Calculated properties

formula; space group; system; method; remark; result
amorphous GaZnO_x (Ga/Zn = 1/2); -; "H atom (of a hydroxyl; nearest O at 1.002 and 1.60 Å; its O has Ga at 1.85 Å (which has 4 O), Zn at 2.00 Å (4 O), Zn at 2.32 Å (5 O)) at interstitial H (charge +1; as a hydroxyl; nearest metals Zn at 2.2 Å, Ga at 2.5 Å, Zn at 2.5 Å, Zn at 2.9 Å and Ga at 3.0 Å)"; LAK on r2SCAN geometries; "such values missed their lab check, which had only other elements; a learned potential made the glass"; "nuclear quadrupole coupling constant C_Q of ²H 0.184 MHz; EFG asymmetry parameter η 0.08"
gaseous ZrCp(NMe2); -; name: (cyclopentadienyl)(dimethylamido)zirconium; G0W0@ωB97X-D3(BJ)//ωB97X-D3(BJ); not checked against measurements; "electron binding energy of occupied level 13, numbered downward from the highest with degenerate levels taken together 15.4 eV; electron binding energy of occupied level 14, numbered downward from the highest with degenerate levels taken together 17.4 eV; electron binding energy of occupied level 15, numbered downward from the highest with degenerate levels taken together 17.8 eV; electron binding energy of occupied level 16, numbered downward from the highest with degenerate levels taken together 19.6 eV; electron binding energy of occupied level 17, numbered downward from the highest with degenerate levels taken together 22.4 eV; electron binding energy of occupied level 18, numbered downward from the highest with degenerate levels taken together 26.7 eV"
2×1 reconstruction of the clean Si(001) surface; -; neutral S atom on Si's site, 2.36 nm² cell; r2SCAN+rVV10; "this method missed its lab check; the dopant has lost some of that site's bonds; the reference's carrier lies at the surface, so it depends on that one's depth"; ΔE(9→6), negative when favorable -0.19 eV
TaN (tantalum(III) nitride); No. 187; substitutional chromium on the tantalum site; optB86b-vdW on r2SCAN geometries; not checked against measurements; dissolution energy of Cr with elemental bulk Cr and Ta as reference states 2.02 eV
MgO (magnesium monoxide); No. 225; substitutional sodium on the magnesium site next to substitutional boron on the magnesium site, charge +1, spin 1/2, about C1 symmetry, nucleus: O with 5 Mg at 2.02 to 2.06 Å, 3.14 Å from the atom with the most spin; r2SCAN on HSE06 geometries; in a test radical the isotropic part was over 25% off the all-electron value; "¹⁷O isotropic hyperfine coupling constant -5.60 MHz; electron–nuclear dipolar coupling constant T for ¹⁷O (A∥ = A_iso + 2T) -7.14 MHz"
α-quartz silicon(IV) oxide; -; substitutional hafnium on the silicon site next to substitutional arsenic on the silicon site, charge 0, spin 1/2, about C1 symmetry, nucleus: O with 1 Si at 1.63 Å, 1 As at 1.86 Å and 1 Hf at 2.84 Å, 1.86 Å from the atom with the most spin; HSE06 hybrid DFT; this charge is never the stable one; "¹⁷O isotropic hyperfine coupling constant -125 MHz; electron–nuclear dipolar coupling constant T for ¹⁷O (A∥ = A_iso + 2T) -38.8 MHz; e²qQ/h for ¹⁷O -5.78 MHz; EFG asymmetry parameter η 0.76; net spin within the atom's Voronoi cell 0.226 electrons; s-projected spin magnetization within the atom's PAW sphere 0.015 electrons"
bare, unpassivated (110) GaAs; -; "surface As atom (bonded to 3 Ga, and to W of the adsorbate; 0.3 Å below the adsorbate-free surface's top heavy atom) beside the adsorbed product of the step WF6 → WF5* + F*, coverage 0.74 per nm²"; r2SCAN on r2SCAN+rVV10 geometries; the product may have lower forms; Bader atomic charge q(As) in the electronic ground state -0.74 e
amorphous mixed oxide of indium, gallium and zinc in the atomic proportions 2:1:3; -; "O atom (of a hydroxyl; neighbours Ga at 2.04 Å (which has 5 O), Zn at 2.17 Å (6 O), In at 2.36 Å (5 O); H at 0.972 Å; 0.97 Å from the defect) at interstitial H (charge +1; as a hydroxyl; nearest metals Ga at 2.5 Å, In at 2.5 Å, Ga at 2.8 Å, Zn at 2.9 Å and In at 2.9 Å)"; r2SCAN ΔSCF; "a learned potential made the glass; without the cell's charged background, about 0.2 eV higher per unit of positive charge"; O 1s core-level binding energy shift relative to the O average in the defect-free film 1.58 eV
defect complex V_O + 2 H near the heterointerface of an amorphous ZrO2 film on amorphous Al2O3; -; 0.1 Å into the amorphous Al2O3 from interface 1; HSE06 hybrid DFT; "one site in one model; a metastable level; the glass itself may hold the carrier; this method missed its lab check"; trap energy ET − EV for the +2/+1 transition, with respect to the a-ZrO2 valence band 4.37 eV
normal Ge–Ge bond with one extra H near the interface of Ge(001) with nitrided GeO2; -; 1.1 Å into the Ge from interface 2; HSE06 hybrid DFT; "one site in one model; the passivant doesn't stay bonded at the defect; the defect moves or rebonds away from this site; its depth differs with its charge; not checked against measurements"; energy gained on trapping H from an interstitial site 7.2 Å deep in the Ge with EF at the bottom of the Ge conduction band 1.20 eV
4H-carborundum; -; substitutional vanadium on the silicon site next to substitutional phosphorus on the silicon site, 4H polytype, charge 0, spin 1, on the quasi-cubic site of Si and the quasi-cubic site of Si, about C1 symmetry, nucleus: Si with 4 C at 1.85 to 1.90 Å, 3.04 Å from the atom with the most spin; r2SCAN on HSE06 geometries; -; net spin within the atom's Voronoi cell 0.009 electrons
centrosymmetric tetragonal P42/nmc Hf0.5Zr0.5O2 with Se on 6.25% of the anion positions; -; stress-free, one quasi-random Hf16Zr16O60Se4 cell; r2SCAN+rVV10; the tetragonal cell is distorted, and is tetragonal only on average; "ECN(Se) 3.9; mean Se bond length 2.657 Å"